Calculated properties

Formula	Symmetry	System	Method	Work function [eV]
Fe7Ni2	P-3m1	(11-20) slab	DFT-r2SCAN	4.81
Ba2Bi3	Immm	(100) slab	r2SCAN+rVV10	3.07